Calculated properties

Within r²SCAN, tin dioxide (space group P4$_2$/mnm) (rutile-type, (010)[001] shear, all other stress components relaxed) is found to have a strain normal to the plane (at 1.4% shear strain) of 0.0 %, a strain normal to the plane (at 3.5% shear strain) of 0.1 %, a strain normal to the plane (at 7% shear strain) of 0.4 %, a strain normal to the plane (at 10.5% shear strain) of 0.7 %, a strain normal to the plane (at 14% shear strain) of 1.0 % and a strain normal to the plane (at 17.5% shear strain) of 1.2 %.
Within r²SCAN, aluminum antimonide (space group F-43m) (sheared along [11-2] on (111), cell otherwise free to relax) is found to have a strain normal to the plane (at 42% shear strain) of -3.0 % and a strain normal to the plane (at 45.5% shear strain) of -3.8 %.